First-principles data

Q: What does r2SCAN meta-GGA give for ScMg₃Pd₂ (Fd-3m)?
A: The calculated band gap E_g is 0.00 eV.